First-principles data

Formula	Symmetry	Case	Functional	Result
BaPtGa2	Cmcm	(010) surface, ending in Ba over 2 Ga	r²SCAN	outward displacement of the outermost Ba atoms relative to the slab centre -0.23 Å
La4O4Se3	Amm2	(100) surface, ending in half a plane of LaOSe over LaO, from the bulk band edges	r²SCAN	IP 4.69 eV
w-indium mononitride	-	indium-site zinc, in equilibrium with the phases into which the crystal would decompose	r2SCAN with HSE06 band edges	energy of defect formation with the Fermi level at the gap centre 1.87 eV
A-type lanthanum sesquioxide	-	lanthanum-site germanium	HSE06	metastable (0/+) charge transition level above the VBM 4.03 eV; metastable (0/+) charge transition level below the CBM 1.27 eV; metastable (-/0) charge transition level above the VBM 2.75 eV; metastable (-/0) charge transition level below the CBM 2.56 eV; metastable (2-/-) charge transition level above the VBM 4.80 eV; metastable (2-/-) charge transition level below the CBM 0.51 eV